Calculated properties

Cd6SSe5 (Cmmm, No. 65) was studied in MGGAC (remark: doubtful: the average over energy may be far from the value at the Fermi level itself, and can even change the other way), where its density of states within about 0.4 eV of the Fermi energy equals 0.034 states/eV per atom.
GeSb2Te4 (R3m, No. 160) was studied in MN12-SX (remark: doubtful), where its theoretical largest energy gap near the Fermi level equals 0.347 eV and its theoretical occupied-unoccupied gap equals 0.347 eV.
The neutral H interstitial in ScAl2 (Cmmm, No. 65) (supercell of 72 atoms) was studied in HSE12s, where its density of states within about 0.4 eV of the Fermi energy equals 0.318 states/eV per atom.
Within DFT (r2SCAN), a Ga dopant on a Ge site in Pd7AlGe2 (I4/mmm, No. 139) (1 out of 6) is found to have an energy of substitution of -0.25 eV.
Within PBEsol+U, a Ni dopant on a Cu site in Ba2CuO2F (R-3m, No. 166) (1 out of 7) is found to have a net spin magnetization integrated over the cell of 1 Bohr magnetons and a largest on-site spin moment of 0.893 Bohr magnetons.
Within DFT (PBEsol), TiIr8 (I4/mmm, No. 139) is found to have an enthalpy of formation of -0.27 eV atom⁻¹.
TaV2SnS8 (P2/m) was studied in rev-vdW-DF2, where its magnetic moment per atom equals 0.19 μB/atom.
CsInBr2 (C2/c) was studied in DFT (PBEsol), where its unit cell dimension a equals 10.13 Å, its b lattice parameter equals 9.610 Å, its c-axis length equals 8.048 Å, its density equals 4.165 g/cm3, its nearest-neighbor distance averaged over all atoms equals 3.104 Å and its ∠(a, c) of the conventional cell equals 124.0 °.
Ta3NbRu12 (Im-3m, No. 229) was studied in DFT (r2SCAN), where its density equals 13.23 g/cm3, its nearest-neighbor distance averaged over all atoms equals 2.734 Å, its unit cell dimension a equals 7.743 Å, its average distance between Nb and its 12 nearest neighbours equals 2.741 Å and its average distance between Ta and its 12 nearest neighbours equals 2.736 Å.
Within PET-MAD-S 1.6 (machine-learned potential), the neutral H interstitial in Cu14ZnIn (P4/mmm, No. 123) (pure-element reservoirs, 32-atom supercell) is found to have a defect formation enthalpy ΔHf of 0.29 eV.
Within r2SCAN+rVV10, the (10-10) surface plane of Ta2Co3Sn (P63/mmc, No. 194) (8.6 Å thick) is found to have a work function of 4.59 eV.
Within DFT (PBEsol), a Mn dopant on a Mg site in MgCu2Zn4 (I4/mmm, No. 139) (1 out of 4) is found to have an energy of substitution of 0.75 eV.